Simulation summary

## hydroxylated monoclinic ZrO2(-111) with 4.5 bridging OH nm⁻², reaction O-H* + HfCp2Cl2 → O-Hf(C5H5)2Cl* + HCl (HfCp2Cl2 = dichlorobis(cyclopentadienyl)hafnium), 1.33 nm² supercell
ωB97M-V//r2SCAN+rVV10 results
remark: not checked against measurements
reaction energy from the separated reactants to the separated products: -0.71 eV

## clean (10-10) face of GaN in which one aluminum atom occupies the nearest like surface site sharing no bond with the reaction site, reaction NH3(g) → NH2* + H* (dissociative adsorption; NH2 goes to the Ga atom and H to the N atom) at two bonded surface atoms (bare Ga and bare N), 1.32 nm² surface cell
HSE06-D3(BJ)//r2SCAN+rVV10 results
remark: not checked against measurements
energy of reaction, from isolated reactants to product: -2.15 eV

## reaction Sc(Me-amd)* → Sc(CH3NC(CH3)NCH2)* + H* on Al/Sc-terminated Al3Sc(111), Me-amd: N,N'-dimethylacetamidinate
optB88-vdW//rev-vdW-DF2 results
remark: this method puts whole depositions too far uphill
ΔE_rxn (species adsorbed separately): 0.08 eV

## the reaction BN* → B* + N* on Al/Ir-terminated IrAl(110)
rev-vdW-DF2 results
remark: not checked against measurements
ΔE_rxn (species adsorbed separately): 0.68 eV